First-principles data

We ran hybrid DFT (HSE06) on interstitial H (charge 0; as H on metal; nearest metals In at 2.3 Å, Ga at 2.3 Å, In at 2.4 Å, Ga at 2.4 Å and Ga at 2.9 Å) in amorphous In-Ga-Zn-O (In:Ga:Zn = 2:2:1) (remark: not checked against measurements; a learned potential made the glass) and found that its negative-U indicator E(q) − [E(q+1) + E(q−1)]/2, positive if this form is never stable, counting only the hydride at -1 is 2.34 eV.
We ran rev-vdW-DF2 on r2SCAN+rVV10 geometries on the reaction Se-Se + CH3OH → Se-OCH3 + H-Se of one molecule with one Se-Se bond in non-crystalline GeSe2 (mean over 3 typical bonds) (remark: barely checked against measurements; a learned potential made the glass; probably about 0.2 eV too low, to judge by coupled cluster on molecules) and found that its activation barrier ΔE‡ referenced to the molecule's most stable precursor state at the bond is 2.20 eV.
We ran DFT (r2SCAN) on an O atom (bonded to 2 Ga; to 2 Ga and 1 Zn without the defect; 3.12 Å from the defect) at interstitial H (charge -1; as a hydroxyl; nearest metals Ga at 2.4 Å, Zn at 2.6 Å, Zn at 2.7 Å, Zn at 2.8 Å and Zn at 2.8 Å) in amorphous gallium-zinc oxide (1:5 Ga:Zn) (remark: such values missed their lab check; a learned potential made the glass; metals trap two of the electrons, and in HSE06 such forms are almost never as stable as charge +1; includes a lasting rearrangement of the glass; the sign means little, as η is near 1) and found that its oxygen-17 quadrupolar coupling C_Q is -5.22 MHz and its quadrupole asymmetry parameter η is 0.93.
We ran DFT (r2SCAN) on In migration by the vacancy mechanism in CoSi2 in Fm-3m (on Si's site, paired with a vacancy of Si) (remark: this method missed its lab check; may not be converged with the cell's size) and found that its activation energy of diffusion at a fixed vacancy concentration is 1.10 eV.